DFT results

crystal  system  method  remark  oxygen-17 quadrupolar coupling C_Q [MHz]  EFG asymmetry parameter η
amorphous InGaZnO4 with a low mass density of 5.24 g cm⁻³  O atom (bonded to 1 In, 2 Ga and 1 Zn; 3.30 Å from the defect) at an O vacancy holding one H (charge -1; as H on metal; the missing O was bonded to 2 In and 2 Zn; nearest metals In at 1.5 Å, In at 2.1 Å, Zn at 2.5 Å, Zn at 2.6 Å and Ga at 3.9 Å)  r2SCAN  such values missed their lab check; a learned potential made the glass; metals trap two of the electrons, and in HSE06 such forms are almost never as stable as charge +1  1.30  0.53